Task: estimate the PBEsol result for ordered Si1.5Ge1.5N4 (C2, monoclinic) (remark: doubtful: it includes the strain energy of another functional's geometry).
Answer: ΔH_mix relative to Ge3N4 (I-43d) and Si3N4 (I-43d) 0.945 meV/atom